Computed values

| Compound | Symmetry | Theory | Result | observed |
|---|---|---|---|---|
| langasite-type BNGS | - | r²SCAN | mass per unit volume 5.03 g/cm3; formation energy with respect to competing phases -14 meV per atom; energy of cohesion 5.93 eV atom⁻¹ | - |
| ThHfO4 | I41/a | r²SCAN | mass per unit volume 9.76 g/cm3; formation energy with respect to competing phases 75 meV per atom; energy of cohesion 7.87 eV atom⁻¹ | - |
| TlPr7V4O16(AsO4)4 | I-42m | r²SCAN | mass per unit volume 5.26 g/cm3; formation energy with respect to competing phases 20 meV per atom | - |
| ScZrGe2 | Cmcm | r²SCAN | mass per unit volume 5.89 g/cm3; formation energy with respect to competing phases 30 meV per atom; energy of cohesion 5.22 eV atom⁻¹; N(EF) 0.35 per eV per atom | - |
| Np4CN3 | Pm-3m | r²SCAN | mass per unit volume 13.33 g/cm3; energy of cohesion 6.15 eV atom⁻¹ | - |
| PbBi25MnThTe7Se11S3 | P1 | r²SCAN+rVV10 | mass per unit volume 8.08 g/cm3; formation energy with respect to competing phases 53 meV per atom; energy of cohesion 3.10 eV atom⁻¹; N(EF) 0.13 per eV per atom | - |
| La3InS6 | P2_12_12 | r²SCAN | mass per unit volume 4.93 g/cm3; formation energy with respect to competing phases -8 meV per atom; energy of cohesion 5.29 eV atom⁻¹ | density = 4.97 g/cm³ (La3InS6 type, directly measured density) |
| AlGeSe | R-3m | r²SCAN+rVV10 | mass per unit volume 4.06 g/cm3; formation energy with respect to competing phases 40 meV per atom; energy of cohesion 4.05 eV atom⁻¹ | - |
| LiIrBe2 | Fm-3m | r²SCAN+rVV10 | mass per unit volume 8.86 g/cm3; formation energy with respect to competing phases 78 meV per atom; energy of cohesion 4.61 eV atom⁻¹; N(EF) 0.23 per eV per atom | - |
| K3Na3Bi7Te14 | R-3 | r²SCAN+rVV10 | mass per unit volume 6.02 g/cm3; formation energy with respect to competing phases 31 meV per atom; energy of cohesion 2.79 eV atom⁻¹; N(EF) 0.50 per eV per atom | - |
| Na4Bi3TaO12 | R-3 | r²SCAN | mass per unit volume 6.48 g/cm3; formation energy with respect to competing phases 26 meV per atom; energy of cohesion 4.32 eV atom⁻¹ | - |
| Ba16Sr7HgU8O48 | I4/mmm | HSE06 | mass per unit volume 6.72 g/cm3; formation energy with respect to competing phases 80 meV per atom | - |
| CoZn3 | P6_3/mmc | r²SCAN+rVV10 | mass per unit volume 8.39 g/cm3; formation energy with respect to competing phases 56 meV per atom; energy of cohesion 2.52 eV atom⁻¹; N(EF) 0.41 per eV per atom | - |
| Cd4ZnBe3S8 | P1 | r²SCAN+rVV10 | mass per unit volume 4.22 g/cm3; formation energy with respect to competing phases 24 meV per atom; energy of cohesion 3.66 eV atom⁻¹ | - |
| ThNi3 | Cmcm | r²SCAN+rVV10 | mass per unit volume 11.09 g/cm3; energy of cohesion 5.55 eV atom⁻¹; N(EF) 0.94 per eV per atom | - |
| Cs2Sc4O7 | P-31m | r²SCAN+rVV10 | mass per unit volume 4.70 g/cm3; formation energy with respect to competing phases 60 meV per atom; energy of cohesion 6.24 eV atom⁻¹ | - |
| MgZnHf2N4 | R3m | r²SCAN | mass per unit volume 8.92 g/cm3; formation energy with respect to competing phases 33 meV per atom; energy of cohesion 5.78 eV atom⁻¹ | - |
| VSiO4 | Cmcm | r²SCAN+U | mass per unit volume 3.71 g/cm3; formation energy with respect to competing phases 101 meV per atom | - |
| ZnInAsTe | R3m | r²SCAN+rVV10 | mass per unit volume 5.64 g/cm3; formation energy with respect to competing phases 10 meV per atom; energy of cohesion 2.91 eV atom⁻¹ | - |
| LiIrCuZn3 | P3m1 | r²SCAN | mass per unit volume 9.72 g/cm3; formation energy with respect to competing phases 32 meV per atom; energy of cohesion 3.09 eV atom⁻¹; N(EF) 0.36 per eV per atom | - |
| Mg2V4B9 | P-3m1 | r²SCAN | mass per unit volume 4.20 g/cm3; formation energy with respect to competing phases 25 meV per atom; energy of cohesion 5.81 eV atom⁻¹; N(EF) 0.41 per eV per atom | - |
| BaCu2O4 | P4/mnc | r²SCAN | mass per unit volume 4.94 g/cm3; formation energy with respect to competing phases 57 meV per atom; energy of cohesion 4.42 eV atom⁻¹ | - |
| Ru3Ga | P63/mmc | r²SCAN | mass per unit volume 11.19 g/cm3; formation energy with respect to competing phases 199 meV per atom; energy of cohesion 5.40 eV atom⁻¹; N(EF) 0.79 per eV per atom | - |
| Ag2W5S12 | P2 | r²SCAN+rVV10 | mass per unit volume 6.05 g/cm3; formation energy with respect to competing phases 73 meV per atom; energy of cohesion 5.16 eV atom⁻¹ | - |
| MgAl3SiO6(BO3) | Pnma | r²SCAN | mass per unit volume 2.93 g/cm3; formation energy with respect to competing phases -14 meV per atom; energy of cohesion 6.40 eV atom⁻¹ | - |
| Li2Mg2Hf3B10 | P3m1 | r²SCAN | mass per unit volume 6.25 g/cm3; formation energy with respect to competing phases 25 meV per atom; energy of cohesion 5.79 eV atom⁻¹; N(EF) 0.11 per eV per atom | - |
| AlVMoO7 | P-1 | r²SCAN | mass per unit volume 3.57 g/cm3; formation energy with respect to competing phases -2 meV per atom; energy of cohesion 5.92 eV atom⁻¹ | - |
| MgCdIn2As2Te2 | Pmn2_1 | r²SCAN | mass per unit volume 5.12 g/cm3; formation energy with respect to competing phases 31 meV per atom; energy of cohesion 2.80 eV atom⁻¹ | - |
| SiO2 (silica) | P-1 | r²SCAN+rVV10 | mass per unit volume 1.97 g/cm3; formation energy with respect to competing phases 48 meV per atom; energy of cohesion 6.51 eV atom⁻¹ | SiO2 (low-tridymite): density = 2.26 g/cm³ (298 K); SiO2 (phase not stated): cohesive energy = 1864.9 kJ/mol, or 6.4428 eV per atom (standard enthalpy of atomization) |
| LaPd6ThS8 | Pm-3 | r²SCAN | mass per unit volume 6.82 g/cm3; formation energy with respect to competing phases -15 meV per atom; energy of cohesion 4.76 eV atom⁻¹; N(EF) 0.23 per eV per atom | - |
| Ca4SnAs4 | P2_1 | r²SCAN | mass per unit volume 4.02 g/cm3; energy of cohesion 3.66 eV atom⁻¹ | - |
| VMn5RhIr5Pd | I4mm | r²SCAN | mass per unit volume 13.91 g/cm3; formation energy with respect to competing phases 57 meV per atom; energy of cohesion 5.52 eV atom⁻¹; N(EF) 0.62 per eV per atom | - |